Pb3Sb4O9 (R3) was studied in HSE06, where its net magnetic moment equals 0.0 μB/atom.

Within r2SCAN+rVV10, Cs6Cd6Te11 (Pmc21) is found to have a net magnetic moment of 0.0 μB/atom.